Calculated properties

tetragonal SrTiO3 (I4/mcm), Br(O) defect (6-fold site), 1 in every 24 substituted / r2SCAN+D3(BJ) (remark: doubtful) / net spin moment of the cell 0.262 μB / largest spin moment on one atom 0.035 μB